Relaxed structures from a DFT study of Co at the coincidence interface of Ir(111) with N-terminated wurtzite AlN(000-1)

They can include metastable forms and reference structures, such as a clean host or a free molecule. Learned potentials proposed many of the starting structures, and made any amorphous part.

A slab (Al36CoIr69N36, net moment 6.9 μB), relaxed in r2SCAN with the first 30 atoms held:
142
Lattice="8.1561 4.7089 0 -8.1561 4.7089 0 0 0 34.36" pbc="T T F"
N -0.908 1.564 13.789
N -3.626 3.134 13.798
N 1.811 3.134 13.798
N -3.626 6.273 13.789
N 1.811 6.273 13.789
N -0.908 7.843 13.798
N -6.345 4.703 13.885
N -0.908 4.703 13.885
N 4.53 4.703 13.885
Al -2.703 1.592 14.441
Al 2.735 1.592 14.441
Al 0.014 3.104 14.441
Al -2.753 4.704 14.441
Al 2.684 4.704 14.441
Al 8.121 4.704 14.441
Al 0.016 6.301 14.441
Al -2.704 7.813 14.441
Al 2.733 7.813 14.441
Ir -2.273 2.333 16.893
Ir 3.165 2.333 16.893
Ir 0.44 2.362 16.893
Ir -6.345 4.703 16.882
Ir -3.609 4.707 16.893
Ir -0.908 4.703 16.882
Ir 1.828 4.707 16.893
Ir 4.53 4.703 16.882
Ir 7.265 4.707 16.893
Ir 0.446 7.042 16.893
Ir -2.278 7.071 16.893
Ir 3.159 7.071 16.893
Co 0.924 4.676 5.331
N 0.041 3.229 6.416
N 2.617 4.718 6.418
N 0.042 6.205 6.413
N -2.726 1.58 6.497
N 2.715 1.576 6.541
N -0.002 0.007 6.59
N 5.429 3.141 6.592
N -5.441 3.151 6.668
N -2.732 4.717 6.665
Al -0.935 1.65 6.862
Al 4.473 4.772 6.858
Al -0.866 7.775 6.904
Al -3.597 3.092 6.974
Al 1.846 3.078 7.027
Al -6.311 4.776 6.973
Al -3.701 6.28 6.981
Al -0.918 4.713 7.054
Al 1.81 6.286 7.064
N -0.883 1.576 8.848
N 4.509 4.688 8.837
N -3.634 3.146 8.919
N 1.807 3.143 8.94
N -6.354 4.69 8.909
N -0.91 4.706 8.941
N -3.61 6.275 8.923
N -0.902 7.835 8.851
N 1.811 6.277 8.953
Al 5.434 3.149 9.419
Al 8.15 4.709 9.418
Al -5.441 6.27 9.423
Al 5.442 6.256 9.364
Al -5.44 3.145 9.467
Al 0.002 3.131 9.454
Al -2.721 4.706 9.466
Al 2.727 4.695 9.455
Al -0.007 6.275 9.466
N 5.437 3.147 11.342
N 5.434 6.262 11.318
N 0 9.411 11.341
N -5.441 3.144 11.372
N -0.008 3.139 11.365
N -2.713 4.703 11.371
N 2.731 4.704 11.365
N -5.442 6.263 11.351
N -0.01 6.272 11.368
Al -0.914 1.562 11.889
Al -3.622 3.126 11.894
Al 1.813 3.131 11.896
Al -6.348 4.706 11.924
Al -0.909 4.702 11.932
Al 4.536 4.708 11.921
Al -3.627 6.277 11.89
Al 1.814 6.274 11.898
Al -0.911 7.849 11.904
Ir -0.91 1.563 19.11
Ir 1.82 1.558 19.092
Ir -4.997 3.912 19.091
Ir -2.269 3.93 19.093
Ir 0.44 3.912 19.091
Ir 3.168 3.93 19.093
Ir 5.877 3.912 19.091
Ir -3.628 6.272 19.11
Ir -0.898 6.267 19.093
Ir 1.809 6.272 19.11
Ir 4.539 6.267 19.093
Ir 0.45 8.639 19.093
Ir 0.455 0.785 21.32
Ir -3.627 3.134 21.294
Ir -0.915 3.139 21.312
Ir 1.81 3.134 21.294
Ir 4.522 3.139 21.312
Ir -4.988 5.48 21.31
Ir -2.264 5.494 21.32
Ir 0.45 5.48 21.31
Ir 3.174 5.494 21.32
Ir 5.887 5.48 21.31
Ir -0.909 7.843 21.294
Ir 1.803 7.848 21.311
Ir -2.268 2.353 23.531
Ir 0.455 2.353 23.541
Ir 3.169 2.353 23.531
Ir -6.343 4.703 23.516
Ir -3.63 4.701 23.541
Ir -0.906 4.703 23.516
Ir 1.808 4.701 23.541
Ir 4.532 4.703 23.516
Ir 7.245 4.701 23.541
Ir -2.264 7.062 23.541
Ir 0.451 7.062 23.531
Ir 3.173 7.062 23.541
Ir -0.896 1.562 25.747
Ir -2.29 3.899 25.748
Ir 3.147 3.899 25.748
Ir -3.615 6.271 25.747
Ir 1.823 6.271 25.747
Ir 0.429 8.608 25.748
Ir 1.819 1.592 25.752
Ir -4.964 3.908 25.774
Ir 0.474 3.908 25.774
Ir 5.911 3.908 25.774
Ir -0.899 6.301 25.752
Ir 4.538 6.301 25.752
Ir 0.525 0.725 27.828
Ir -2.193 5.434 27.828
Ir 3.244 5.434 27.828
Ir -1.001 3.128 27.857
Ir 4.437 3.127 27.857
Ir -5.005 5.584 27.863
Ir 0.432 5.584 27.863
Ir 5.869 5.584 27.863
Ir 1.718 7.837 27.857
